Y3Rh2Pt intermetallic [P4/mmm, #123] by HSE06 hybrid DFT (remark: without LO-TO splitting) -> highest-frequency Γ mode without LO–TO splitting 197 cm^-1
CoNiAl2 intermetallic [I4/mmm, #139] by PET-OMat-S (machine-learned potential) (remark: without LO-TO splitting) -> highest-frequency Γ mode without LO–TO splitting 361 cm^-1
lanthanum bismuth oxide LaBiO3 [C2/m, #12] by MACE-MPA-0 (machine-learned potential) (remark: without LO-TO splitting) -> highest-frequency Γ mode without LO–TO splitting 486 cm^-1
AgCu5 intermetallic [R32, #155] by GGA-PBEsol (remark: without LO-TO splitting) -> highest-frequency Γ mode without LO–TO splitting 246 cm^-1
SbTeO [I4/mmm, #139] by GGA-PBEsol (remark: without LO-TO splitting) -> highest-frequency Γ mode without LO–TO splitting 335 cm^-1
CoPtPdCu intermetallic [F-43m, #216] by GGA-PBEsol (remark: without LO-TO splitting) -> highest-frequency Γ mode without LO–TO splitting 214 cm^-1
VAu3 intermetallic [Pm-3m, #221] by MACE-MPA-0 (machine-learned potential) (remark: without LO-TO splitting) -> highest-frequency Γ mode without LO–TO splitting 135 cm^-1
TeAsI [C2/m, #12] by PET-MAD-S 1.6+D3(BJ) (machine-learned potential) (remark: without LO-TO splitting) -> highest-frequency Γ mode without LO–TO splitting 208 cm^-1
Cs4RbKAs2 [P-62m] by PET-OMat-S (machine-learned potential) (remark: without LO-TO splitting) -> highest-frequency Γ mode without LO–TO splitting 103 cm^-1
ordered BiSbS0.5Te2.5 [R3m, #160] by PET-OMat-S+D3(BJ) (machine-learned potential) (remark: without LO-TO splitting) -> highest-frequency Γ mode without LO–TO splitting 198 cm^-1
lanthanum osmium germanide LaOs2Ge2 [I4/mmm, #139] by r2SCAN meta-GGA (remark: without LO-TO splitting) -> highest-frequency Γ mode without LO–TO splitting 265 cm^-1
SrAu4Sn [F-43m] by PET-OMat-S (machine-learned potential) (remark: without LO-TO splitting) -> highest-frequency Γ mode without LO–TO splitting 168 cm^-1